First-principles data

Holes in Ba₄Bi₂O (I4mm) was studied in HSE06 with spin–orbit coupling, where its Seebeck coefficient S at T = 900 K and doping concentration 1e+18 cm⁻³ equals 194 μV K⁻¹, its Seebeck coefficient S at T = 900 K and doping concentration 1e+19 cm⁻³ equals 280 μV K⁻¹ and its Seebeck coefficient S at T = 900 K and doping concentration 1e+20 cm⁻³ equals 120 μV K⁻¹.

Electrons in Cs2PtH4 (P42/mnm) was studied in r2SCAN with spin–orbit coupling, where its Seebeck coefficient S at T = 900 K and doping concentration 1e+18 cm⁻³ equals -798 μV K⁻¹, its Seebeck coefficient S at T = 900 K and doping concentration 1e+19 cm⁻³ equals -600 μV K⁻¹, its Seebeck coefficient S at T = 900 K and doping concentration 1e+20 cm⁻³ equals -402 μV K⁻¹ and its Seebeck coefficient S at T = 900 K and doping concentration 1e+21 cm⁻³ equals -205 μV K⁻¹.

Holes in Ba₃Si₂As₄ (C2/c) was studied in HSE06 with spin–orbit coupling, where its Seebeck coefficient S at T = 900 K and doping concentration 1e+18 cm⁻³ equals 724 μV K⁻¹, its Seebeck coefficient S at T = 900 K and doping concentration 1e+19 cm⁻³ equals 547 μV K⁻¹, its Seebeck coefficient S at T = 900 K and doping concentration 1e+20 cm⁻³ equals 349 μV K⁻¹ and its Seebeck coefficient S at T = 900 K and doping concentration 1e+21 cm⁻³ equals 155 μV K⁻¹.

Within HSE06 with spin–orbit coupling, electrons in Li₂SnTeO₆ (Pnn2) is found to have a Seebeck coefficient S at T = 900 K and doping concentration 1e+18 cm⁻³ of -534 μV K⁻¹, a Seebeck coefficient S at T = 900 K and doping concentration 1e+19 cm⁻³ of -338 μV K⁻¹ and a Seebeck coefficient S at T = 900 K and doping concentration 1e+20 cm⁻³ of -156 μV K⁻¹.

Within r2SCAN with spin–orbit coupling, holes in NaCuTiS₃ (Pnma) (remark: The undoped crystal's own electrons and holes change the coefficient by 10 μV/K or more up to 10¹⁸ per cm³ at 300 K, up to 10²⁰ at 600 K and up to 10²⁰ at 900 K, and the second set's often at heavier doping and lower temperature too. Those values hang on the gap, and on giving electrons and holes the same relaxation time. r2SCAN usually makes a gap too narrow. HSE06 gives these bands a gap of 0.96 eV) is found to have a Seebeck coefficient S at T = 900 K and doping concentration 1e+18 cm⁻³ of 34 μV K⁻¹, a Seebeck coefficient S at T = 900 K and doping concentration 1e+19 cm⁻³ of 48 μV K⁻¹, a Seebeck coefficient S at T = 900 K and doping concentration 1e+20 cm⁻³ of 145 μV K⁻¹ and a Seebeck coefficient S at T = 900 K and doping concentration 1e+21 cm⁻³ of 98 μV K⁻¹.

Within r2SCAN with spin–orbit coupling, electrons in MgSb2O6 (P42/mnm) is found to have a Seebeck coefficient S at T = 900 K and doping concentration 1e+18 cm⁻³ of -487 μV K⁻¹, a Seebeck coefficient S at T = 900 K and doping concentration 1e+19 cm⁻³ of -292 μV K⁻¹ and a Seebeck coefficient S at T = 900 K and doping concentration 1e+20 cm⁻³ of -121 μV K⁻¹.

Within HSE06 with spin–orbit coupling, electrons in CuAu-ordered GaAlN₂ (P4̄m2) is found to have a Seebeck coefficient S at T = 900 K and doping concentration 1e+18 cm⁻³ of -492 μV K⁻¹, a Seebeck coefficient S at T = 900 K and doping concentration 1e+19 cm⁻³ of -300 μV K⁻¹ and a Seebeck coefficient S at T = 900 K and doping concentration 1e+20 cm⁻³ of -149 μV K⁻¹.

Within r2SCAN with spin–orbit coupling, electrons in Nb₂PdS₅ (C2/m) (remark: The undoped crystal's own electrons and holes change the coefficient by 10 μV/K or more up to 10²⁰ per cm³ at 300 K, up to 10²¹ at 600 K and up to 10²¹ at 900 K, and the second set's often at heavier doping and lower temperature too. Those values, of which some even have their sign reversed, hang on the overlap, and on giving electrons and holes the same relaxation time. r2SCAN can close a real gap. HSE06 gives these bands no gap) is found to have a Seebeck coefficient S at T = 900 K and doping concentration 1e+18 cm⁻³ of -19 μV K⁻¹, a Seebeck coefficient S at T = 900 K and doping concentration 1e+19 cm⁻³ of -20 μV K⁻¹, a Seebeck coefficient S at T = 900 K and doping concentration 1e+20 cm⁻³ of -22 μV K⁻¹ and a Seebeck coefficient S at T = 900 K and doping concentration 1e+21 cm⁻³ of -42 μV K⁻¹.